HSE06 gives cubic Li₃P (trilithium phosphide) (space group Pm3̄n) a theoretical VBM–CBM gap of 1.8 eV.